Computed values

When InAlN₂ [Cmmm, no. 65] is calculated with r2SCAN+D3(BJ), the ΔH_mix relative to AlN (P42/mnm) and InN (P42/mnm) is 46.35 meV per atom.

We ran HSE06 on InAl₃N₄ [Amm2, no. 38] and found that its ΔH_mix relative to AlN (P42/mnm) and InN (P42/mnm) is 77.18 meV per atom.